compound	space group	case	theory	remark	result
Al-for-Ga substitution with extra F near the interface of a-SiO$_2$ capping a-InGaZnO$_4$ (model 2)	-	distance from interface 1 into the amorphous InGaZnO$_4$: 2.3 Å	HISS	one site in one model; the passivant doesn't stay bonded at the defect; not checked against measurements	binding energy (positive if bound) relative to a free F atom (charge 0 before and after) 1.58 eV; binding energy (positive if bound) relative to a free F atom (Fermi level at mid-gap of amorphous InGaZnO4) 2.57 eV; binding energy (positive if bound) relative to a free F atom (Fermi level at the CBM of amorphous InGaZnO4) 4.35 eV
V_N near the SiO$_2$/Si$_3$N$_4$ interface	-	at a depth of 4.6 Å in amorphous Si$_3$N$_4$ from interface 1, 3-fold coordinated by Si	TASK	one site in one model; one charge is only metastable; the glass itself may hold the carrier; not converged with the cell's size; the same calculation in HSE06 missed its lab check	transition level above valence band of amorphous Si3N4 (+2/+1) -0.20 eV
wurtzite ZnO with Na on 4.17% of the cation sites and Sc on 4.17% of the cation sites	-	stress-free, one quasi-random Zn44Na2Sc2O48 cell	r²SCAN+rVV10	-	effective coordination number of O 3.9; mean bond length of O 1.972 Å
the gas-phase reaction ZnH(NiPr2) → ZnH(NHiPr) + propene	-	-	transition-state theory on ωB97M-V//PBE0-D3(BJ)	not checked against measurements	log10 of the high-pressure rate constant in s⁻¹ (200 °C) -16.0; log10 of the high-pressure rate constant in s⁻¹ (300 °C) -10.8; log10 of the high-pressure rate constant in s⁻¹ (400 °C) -7.2
a free-standing (001) film of 6 cation layers cut from polar orthorhombic (Pca21) Hf0.5Zr0.5O2	-	polar axis c, Hf and Zr in alternate planes, with 1 × (OH⁻ added on the positive face and H⁺ added on the negative face) per 26 Å² cell	r²SCAN+rVV10	not checked against measurements	spacing between cation layers 1 and 2 (counted from the polarization's positive face) 2.429 Å; spacing between cation layers 2 and 3 (counted from the polarization's positive face) 2.516 Å; spacing between cation layers 3 and 4 (counted from the polarization's positive face) 2.517 Å; spacing between cation layers 4 and 5 (counted from the polarization's positive face) 2.541 Å; spacing between cation layers 5 and 6 (counted from the polarization's positive face) 2.498 Å
clean W(110)	-	ordered monolayer of the carboxylic acid C12H24O2 (R-COOH → RCOO* + ½ H2, R = undecyl), 4.04 molecules/nm², 2 per cell	optB88-vdW on rev-vdW-DF2 geometries	this kind of calculation missed its lab check; such changes were mostly too negative; noisy by about 0.05 eV	change in work function on coating -1.90 eV
SiO2 on Si(001) (model 3)	-	Si atom (bonded to 4 Si at 2.39 to 2.55 Å; 0.8 Å from the defect's centre; 4.2 Å into the Si from the interface) at a Si vacancy (charge -1; spin moment 1 μB; 4.8 Å into the Si from the interface) in a stack	HSE	one small model of the interface; atoms move off their sites	intrinsic-atomic-orbital (IAO) charge of Si (ground state) 0.09 e
hafnia	No. 14	baddeleyite type, a < b < c, β = 100°, shear plane (011), shear direction [100], all other σ$_{ij}$ = 0	RPBE	not checked against measurements; the functionals may not fail in the same way	engineering shear strain at the peak stress 8.8 %